Within r2SCAN molecular dynamics, the recoil ejection of N from the surface of GaN(0001) with an F to top-Ga ratio of 3:4 (11.44 eV primary knock-on atom N, 2.34 Å deeper than the outermost atom, 4 N–Ga bonds to the slab, directed along the normal toward vacuum, 1.05 nm² cell, 0 K, one simulation) is found to have an out-of-plane kinetic energy of the nitrogen atom at 4.37 fs of 10.24 eV, an out-of-plane kinetic energy of the nitrogen atom at 9.12 fs of 8.11 eV, an out-of-plane kinetic energy of the nitrogen atom at 13.68 fs of 5.61 eV, an out-of-plane kinetic energy of the nitrogen atom at 20.43 fs of 3.51 eV, an out-of-plane kinetic energy of the nitrogen atom at 29.15 fs of 1.77 eV and an out-of-plane kinetic energy of the nitrogen atom at 40.68 fs of 0.99 eV.
The recoil ejection of N from the surface of TiN(111), with a full layer of F in the places of the next N (kick along the outward normal to the N atom, which has 6 N-Ti bonds to the surface and lies 2.45 Å below the highest atom, 0.93 nm² cell at 0 K, one trajectory after a recoil of 17.59 eV) was studied in r2SCAN molecular dynamics, where its out-of-plane kinetic energy of the nitrogen atom at 37.02 fs equals 1.89 eV, its out-of-plane kinetic energy of the nitrogen atom at 48.81 fs equals 1.17 eV, its out-of-plane kinetic energy of the nitrogen atom at 60.76 fs equals 0.87 eV and its out-of-plane kinetic energy of the nitrogen atom at 77.08 fs equals 0.71 eV.